{"formula": "W2Rh4CuNi", "sg": "P4/nmm", "xc": "BEEF-vdW", "remark": "doubtful: it includes the strain energy of another functional's geometry", "formation energy from the elements [eV per atom]": -0.14}
{"formula": "K1 La5 S8", "sg": "I-4", "xc": "r2SCAN meta-GGA", "orientationally averaged effective hole mass (harmonic average) [m0]": 0.763}
{"formula": "As1 Bi1 Ga2", "sg": "I-42d", "case": "at 3 GPa", "xc": "PET-OMAD-S (machine-learned potential)", "V/N [Å3/atom]": 25.4}
{"formula": "CaCd5As4", "sg": "P-3m1", "case": "on the lattice of CaMg5As4", "xc": "DFT (PBEsol)", "DOS within ~0.2 eV of EF [states/eV per atom]": 0.154}
{"formula": "ilmenite-type ZnTiO3", "xc": "PET-OMat-S (machine-learned potential)", "elastic stiffness c44 [GPa]": 25.91, "Poisson's ratio νH in the Hill approximation": 0.375, "speed of sound (longitudinal, polycrystalline) [km/s]": 6.779, "transverse elastic wave velocity in the polycrystal [km/s]": 3.034, "Debye temperature (elastic) [K]": 462.4}
{"formula": "Ga3 Mg1", "sg": "Pm-3m", "xc": "DFT (PBEsol)", "DOS within ~0.2 eV of EF [states/eV per atom]": 0.352}
{"formula": "Cu1 Ga1 La1 Pd1", "sg": "R3m", "xc": "HISS+SOC", "calculated E_gap [eV]": 0.00}
{"formula": "ordered PuAs0.75P0.25", "sg": "Pm-3m", "case": "+0.5% biaxial strain in the (001) plane", "xc": "HSE06 hybrid DFT", "remark": "doubtful: the cells may be in different spin or electronic states, so their differences needn't come from the stated change", "total magnetic moment per atom [μB per atom]": 2.49}
{"formula": "Al2 B1 In2 P5", "sg": "Cm", "case": "+1.2% biaxial strain in the (010) plane", "xc": "DFT (PBEsol)", "E_strain [meV/atom]": 3.194, "mean biaxial stress (tension positive) [GPa]": 2.162}
{"formula": "K1 Rb1 Te1 Zn1", "sg": "F-43m", "case": "on the lattice of RbKHgTe", "xc": "HSE06 hybrid DFT", "compression modulus [GPa]": 12}
{"formula": "C4H4O2", "sg": "P-1", "case": "at 4 GPa", "xc": "MN15-L", "remark": "doubtful", "effective mass of electrons [m0]": 1.87}
{"formula": "Co1 Fe4 Mn2 Ni5", "sg": "Pmm2", "case": "+1% uniaxial strain along [010]", "xc": "DFT (PBEsol)", "total magnetic moment per atom [μB per atom]": 1.22}
{"formula": "ordered Mg0.5Zn0.5Se0.75Te0.25", "sg": "P3m1", "case": "on the lattice of Cd2Zn2Se3Te", "xc": "PBEsol0", "calculated E_gap [eV]": 2.15}
{"formula": "Ge2 Hg1 Pd8", "sg": "C2/m", "xc": "MACE-MPA-0 (machine-learned potential)", "compression modulus [GPa]": 121}
{"formula": "δ-AuSn", "sg": "P63/mmc", "measured": "a = 4.31, c = 5.51 Å (NiAs type), density 11.6 g/cm³ (NiAs type)", "xc": "r2SCAN meta-GGA", "a-axis lattice constant [Å]": 4.361, "unit cell dimension c [Å]": 5.587, "calculated density [g cm⁻³]": 11.40, "avg. NN distance rNN [Å]": 2.836, "minimum distance from Au to its nearest neighbors [Å]": 2.793, "longest Au–X distance (X = first-shell neighbor) [Å]": 2.879}
{"formula": "Co2 Sn3", "sg": "P-3m1", "xc": "SevenNet-0 (machine-learned potential)", "elastic stiffness c44 [GPa]": 25.70, "Poisson's ratio νH in the Hill approximation": 0.407, "speed of sound (longitudinal, polycrystalline) [km/s]": 4.065, "transverse elastic wave velocity in the polycrystal [km/s]": 1.612, "Debye temperature (elastic) [K]": 206.4}